Q: What does r²SCAN+U+rVV10 shifted to the HSE06 gap give for RbMoCl₆ [Cm]?
A: The theoretical excess of the optical onset over the energy gap is 0.46 eV, the lowest photon energy with direct absorption coefficient α_dir ≥ 10 μm⁻¹ is 2.16 eV, the absorption coefficient at 589 nm from direct transitions is 5.8 per μm and the photovoltaic efficiency limit of a 0.5 μm film from direct optical transitions is 21.5 %.

Task: estimate the r²SCAN+U+rVV10 result for PbMnInBr₅ [C2/c].
Answer: hole effective mass at 11° from the a* axis 5.0 m_0, m*_h,b 6.6 m_0 and m_h* (11° from c) 16 m_0

Q: What does r²SCAN+rVV10 give for TlScGeSe3 [P21/m]?
A: The CBM effective mass is 0.67 m_0.

Task: estimate the r²SCAN+U shifted to the HSE06 gap result for InCrO₄ [Cmcm].
Answer: n_a(589 nm) 2.09, RI at 589 nm (along b) 2.16 and refractive index along the c axis at 589 nm 2.22

Q: What does HSE06 hybrid DFT give for titanium tetrafluoride [C2/c]?
A: The theoretical electronic band gap is 7.2 eV.

Task: estimate the r²SCAN+rVV10 result for Rb₃PrBi₂S₆ [C2/m].
Answer: average volume per atom 29 Å^3/atom

Q: What does r²SCAN+U+rVV10 give for Na₃Tl₃MnCl₈ [R-3m]?
A: The formation energy relative to the convex hull is 39 meV per atom, the mass density is 4.15 g/cm3 and the formation energy per atom including spin-orbit coupling is -1.564 eV atom⁻¹.

Q: What does r2SCAN meta-GGA give for PbTc₂O₃F₆ [P-3m1]?
A: The theoretical E_g (with SOC) is 0.00 eV.

Task: estimate the r2SCAN meta-GGA result for Mn₂Ni₄Zn₃ [P-3m1].
Answer: 11 component of the elastic stiffness tensor in Voigt notation 284 GPa, 12 component of the elastic stiffness tensor in Voigt notation 107 GPa, 13 component of the elastic stiffness tensor in Voigt notation 70.2 GPa, 33 component of the elastic stiffness tensor in Voigt notation 307 GPa, 44 component of the elastic stiffness tensor in Voigt notation 51.9 GPa and 14 component of the elastic stiffness tensor in Voigt notation 48.8 GPa

Q: What does r2SCAN meta-GGA give for Zr₂SnSb₂ [P4/mbm]?
A: The L* (CIELAB colour) is 75, the a* is 3, the CIE b* is -2 and the metric chroma C*_ab is 4.

Q: What does r2SCAN meta-GGA give for MnFe3Si8 [P4/mmm]?
A: The average volume per atom is 12 Å^3/atom.

Q: What does r2SCAN meta-GGA give for Y₅Ir₂In [I4/mcm]?
A: The Y 4d electron count per atom (filled states) is 1.9, the normalized first moment of the occupied Y 4d projected density of states about E_F is -2.14 eV, the Ir 5d electron count per atom (filled states) is 8.1, the normalized first moment of the occupied Ir 5d projected density of states about E_F is -2.72 eV, the In 5s electron count per atom (filled states) is 1.2 and the normalized first moment of the occupied In 5s projected density of states about E_F is -5.76 eV.

Q: What does r²SCAN shifted to the HSE06 gap give for CeGaSbO₆ [P-31c]?
A: The lowest photon energy with direct absorption coefficient α_dir ≥ 1 μm⁻¹ is 3.46 eV, the theoretical excess of the optical onset over the energy gap is 0.08 eV, the lowest photon energy with direct absorption coefficient α_dir ≥ 10 μm⁻¹ is 3.83 eV, the absorption coefficient at 589 nm from direct transitions is 0.00 per μm and the photovoltaic efficiency limit of a 0.5 μm film from direct optical transitions is 1.4 %.

Q: What does r²SCAN+rVV10 shifted to the HSE06 gap give for IrCl₆F₂ [P2₁/c]?
A: The theoretical excess of the optical onset over the energy gap is 0.05 eV, the lowest photon energy with direct absorption coefficient α_dir ≥ 10 μm⁻¹ is 1.73 eV and the photovoltaic efficiency limit of a 0.5 μm film from direct optical transitions is 27.4 %.

Q: What does r2SCAN meta-GGA give for NaNpOsO₆ [P-31c]?
A: The formation energy relative to the convex hull is 66 meV per atom, the cohesion energy is 5.49 eV atom⁻¹, the mass density is 7.31 g/cm3 and the formation energy per atom including spin-orbit coupling is -2.122 eV atom⁻¹.

Q: What does r2SCAN meta-GGA give for Ba₃ZnSn₃ [C2/m]?
A: The electronic density of states N(E_F) with SO coupling is 0.13 per eV per atom.